DFT results

Within PBEsol (partly with r2SCAN force constants) + T-matrix and Boltzmann transport, Fe on Ga's site in α-Ga2O3 [R-3c] (charge +2, 3 unpaired electrons, no free-carrier scattering, 1e20 defects/cm³, averaged over directions) (remark: the same calculation in r2SCAN missed its lab check on dopants that give free carriers; the defect's scattering is probably a little low; leaves out scattering by the defect's spin or reorientation) is found to have a lattice thermal conductivity reduction at 300 K of 9.5 % and an excess thermal resistivity at 300 K of 6.9 m K/kW.